Computed values

* stack of ZrO2 (monoclinic, (010) orientation) between TiN(001) electrodes with its oxygen content raised by 5.5 atoms/nm², Zr atom (bonded to 6 O at 2.05 to 2.15 Å; 3.5 Å from the defect's centre; 3.4 Å into the monoclinic ZrO2(010) from the electrode's outer plane) at La on Zr's site (2.8 Å into the monoclinic ZrO2(010) from the electrode's outer plane) in a stack: r2SCAN ΔSCF (remark: atoms' shifts narrowly missed their lab check; one small model of the interface; includes a wider rearrangement of the stack; a final state screened by an electron from the metal, up to 1 eV under the poorly screened one; the oxide's binding energies are probably too high) difference of the Zr 3d binding energy from that of gaseous ZrF4 (the solid's counted from the Fermi level, and the gas's from the vacuum level) -9.13 eV